DD-r2SCAN + one-dimensional multiphonon theory with HSE06 coupling predicts that Ge on Si's site next to interstitial H in 4H-SiC [P63mc] (on the quasi-cubic site of Si, net spin 1 μB at charge 0 and 0 μB at charge -1) (remark: one charge is never the lowest (negative U); the pair isn't bound at some charges; from an extrapolated curve; other routes probably dominate; such values missed their lab check badly, and real capture can be far faster) has a hole-capture cross section of the -1 charge state at 300 K, direct multiphonon process of 4.4e-18 cm².